* wurtzite GaN containing 4.17 at.% chromium relative to total cations, stress-free, one quasi-random Ga46Cr2N48 cell, lowest unconstrained path found for polarization reversal in 48 formula units: r²SCAN+rVV10 volume per cation site (TS) 23.22 Å3, lattice parameter ratio c/a of the transition-state structure 1.641, calculated E_gap (at the transition state) 0.7 eV
* Si(111):Cl with a single Cl on every topmost Si atom, O atom (in C4H10AlO; bonded to C and Al) of reacted AlMe2(OiPr) (split into C4H10AlClO (with Cl from the slab, with no bond to the surface) and CH3 (on Si)), coverage 0.87 per nm²: r²SCAN ΔSCF on r²SCAN+rVV10 geometries (remark: not checked against measurements; other products may be lower) BE(O 1s) − BE(O 1s of O bonded to C and Al in AlMe2(OiPr) gas) -0.46 eV, initial-state part of the O 1s shift (relative to O bonded to C and Al in gaseous AlMe2(OiPr)) 0.63 eV, final-state (screening) part of the O 1s shift (relative to O bonded to C and Al in gaseous AlMe2(OiPr)) -1.09 eV
* a-SiC:H (42 at.% H, Si₄₀C₄₄H₆₀), reaction Si-C + CH3OH → Si-OCH3 + H-C of one molecule with one Si-C bond, at one 1.91 Å bond picked for a low transition state, with the attacked Si bonded to 1 H and 3 C, and the leaving C to 1 H and 3 Si at angles of 101°, 103° and 131° to the bond: r²SCAN on r²SCAN+rVV10 geometries (remark: not checked against measurements; the glass is a bond-switching model) pre-reaction complex (PRC) formation energy from the free gas molecule and the empty glass host 0.66 eV
* Zr substitution for Cu at the (112)[11̄0] symmetric tilt GB in CuAl₂ (θ phase), one solute atom per 0.83 nm²: RPBE (remark: not checked against measurements) E_seg,min (from a substitutional site in bulk CuAl₂, negative if bound) -1.68 eV
* ordered AlSb₀.₅As₀.₅ (No. 115), I substitutional on As (IAs), an ordered alloy, in the growth that favours it most, with chemical potentials relative to the elements of -1.06 eV for I and -1.22 eV for As: r²SCAN+rVV10 with HSE06 band edges (remark: not converged with the cell's size; not checked against measurements) formation energy (charge +2, Fermi level at VBM) 0.14 eV, ΔHf (EF = E_VBM + Eg/2) 1.47 eV
* amorphous In-Ga-Zn oxide (In:Ga:Zn = 1:3:6), Zn atom (neighbours O at 1.93, 2.11, 2.14 and 2.48 Å; H at 1.64 Å; nearest metal Ga at 2.82 Å; 1.64 Å from the defect) at an O vacancy holding two H (charge 0; as two H on metals; the missing O was bonded to 3 In and 1 Zn; nearest metals Zn at 2.3 Å, In at 2.3 Å, In at 2.4 Å, In at 2.5 Å and In at 3.0 Å): r²SCAN ΔSCF (remark: not checked against measurements; a learned potential made the glass) ΔEB(Zn 2p) with respect to the pristine-film Zn average 0.33 eV
* In-Ga-O in the amorphous phase (In:Ga at. ratio 1:2), O atom (bonded to 1 In and 2 Ga; 2.87 Å from the defect) at interstitial H (charge +1; as a hydroxyl; nearest metals Ga at 2.2 Å, Ga at 2.4 Å, Ga at 2.7 Å, Ga at 2.7 Å and Ga at 2.8 Å): LAK on r²SCAN geometries (remark: such values missed their lab check; a learned potential made the glass; includes a lasting rearrangement of the glass) ¹⁷O quadrupole coupling C_Q (eQV_zz/h) 4.89 MHz
* cluster of 4 Zn atoms on α-cristobalite SiO₂(101) terminated by 2.4 OSi(CH3)3 and 2.4 OH groups per square nanometer, lowest form found, unreacted with the surface: r²SCAN+rVV10 (remark: this method missed its lab check; an atom lies within the surface; includes the cost of raising sunken adatoms to the surface) −E_form per atom of the adsorbed cluster, relative to isolated adatoms (positive = stable) 0.22 eV
* vapor-phase ligand metathesis of MoH₂Cl₂ with BH₃ giving MoH₃Cl and BH₂Cl: transition-state theory with Eckart tunneling on ωB97M-V//ωB97X-D3(BJ) (remark: not checked against measurements; in ωB97M-V at 300 °C it's limited by the products' separation, so only an upper bound; overstated, as the saddle lies below the reactants; the pair may be trapped as a complex) log10 of the high-pressure-limit rate constant (cm³ molecule⁻¹ s⁻¹) at 100 °C -16.1, log10 of the high-pressure-limit rate constant (cm³ molecule⁻¹ s⁻¹) at 200 °C -14.6, log10 of the high-pressure-limit rate constant (cm³ molecule⁻¹ s⁻¹) at 300 °C -13.6, log10 of the high-pressure-limit rate constant (cm³ molecule⁻¹ s⁻¹) at 400 °C -12.8
* Ge(110), with one H on each top Ge atom, etch step (*Ge)(*GeH)2Ge• + Br2(g) → (*Ge)(*GeH)2GeBr + Br(g) (the dangling bond taking Br from Br2), 1.36 nm² cell: r²SCAN+rVV10 dipole moment change Δμz per cell (z pointing out of the surface, after minus before the step, any volatile product removed) -0.16 e Å
* SiH₂I₂* → SiH₂I* + I* on CsCl-type RuSi(110), Ru/Si termination, 6.2 CO per nm² precoverage, 0.97 nm² cell: RPBE//rev-vdW-DF2 (remark: not checked against measurements; it may split as it lands) reaction energy relative to isolated adsorbed species, without coadsorbate interactions -0.90 eV
* germanium at the coincidence-lattice interface of copper (111) with the titanium-terminated (111) face of TiN, one solute atom per 0.66 nm², matched at 4:3 surface cells, rotated by 30°, TiN strained by -2.4% and -2.4%: DFT-PBEsol (remark: the same calculation in r2SCAN missed its lab check; an idealized interface, with no sites tried inside the TiN; the conductor would break within itself first) Δ(2γ_int) per solute atom in the Rice-Wang model, solute on the TiN fracture surface (negative = embrittling) -0.18 eV